Within HISS, selenium replacing nitrogen (Se_N) (site 1 of 2) in Al5N4As (Cm) (on 1 of 12 sublattice sites) is found to have an average DOS within approximately ±0.4 eV of the Fermi level of 0.070 states/eV per atom. Scandium replacing calcium (Sc_Ca) in CaZnPtGe2 (I-4m2) (on 1 of 5 sublattice sites) was studied in PBEsol, where its average DOS within approximately ±0.4 eV of the Fermi level equals 0.302 states/eV per atom. Aluminum replacing gallium (Al_Ga) (next to 12 Ga) in AgGa7 (Fm-3m) (on 1 of 28 sublattice sites) was studied in HSE06, where its average DOS within approximately ±0.4 eV of the Fermi level equals 0.358 states/eV per atom. Nb2O3 (C2/c) was studied in r2SCAN+SOC, where its average DOS within approximately ±0.4 eV of the Fermi level equals 0.243 states/eV per atom.